Calculated properties

* TiN/o-HfO2/TiN stack in short circuit ((001)-oriented Pca2_1 film, Ti-terminated (111) electrodes), 8 cation planes thick, rock-salt TiN strained to fit the film, abrupt single-domain model, polarization counted from cubic fluorite, with 1/2 O removed for each outermost cation at its top interface, polarized toward the top interface: RPBE on r2SCAN+rVV10 geometries (remark: not checked against measurements; includes any change in the interface's reconstruction) uncorrected reaction energy for oxygen loss from the stoichiometric interface, referred to O2 at 0 K 4.85 eV per O removed